Calculated properties

When the (101) surface of BaIr2B2 (I4/mmm) (11.1 Å film) is calculated with DFT (r2SCAN), the electronic density of states near the Fermi level (within about 0.2 eV) is 0.429 states/eV per atom.
When the (100) surface of D022 VPt3 (I4/mmm) (7.7 Å film) is calculated with DFT-LDA, the electronic density of states near the Fermi level (within about 0.2 eV) is 1.228 states/eV per atom, the spin polarization near the Fermi level is 0.95 % and the largest single-site spin moment (m$_{max}$) is 0.312 μB.
When the (110) surface of Sc2ZrPd3 (P4/mmm) (6.8 Å film) is calculated with hybrid DFT (HSE06), the electronic density of states near the Fermi level (within about 0.2 eV) is 0.473 states/eV per atom.
When the (10-10) surface of SrZn2 (P63/mmc) (15.0 Å film) is calculated with DFT (r2SCAN), the electronic density of states near the Fermi level (within about 0.2 eV) is 0.513 states/eV per atom.
We ran rMS-RPBEl on the (110) surface of rutile VO2 (P42/mnm) (12.8 Å film) and found that its electronic density of states near the Fermi level (within about 0.2 eV) is 0.279 states/eV per atom, its spin polarization near the Fermi level is 100 % and its largest single-site spin moment (m$_{max}$) is 1.305 μB.
We ran r²SCAN+rVV10 on orthorhombic Pt$_3$Ni (Pmmm) and found that its electronic density of states near the Fermi level (within about 0.2 eV) is 1.116 states/eV per atom, its average band velocity magnitude at E$_F$ is 3.513 10⁵ m/s, its spin polarization near the Fermi level is -43.72 % and its largest single-site spin moment (m$_{max}$) is 1.017 μB.
When the (110) orthorhombic Ti$_3$NSe surface (Cmcm) (6.1 Å thin film) is calculated with hybrid DFT (HSE06), the electronic density of states near the Fermi level (within about 0.2 eV) is 0.335 states/eV per atom.
We ran hybrid DFT (HSE06) on a slab cut parallel to the (100) plane of CaAu$_2$Si$_2$ (thickness ~11 Å, Ag replacing the outermost Au atoms) and found that its electronic density of states near the Fermi level (within about 0.2 eV) is 0.308 states/eV per atom.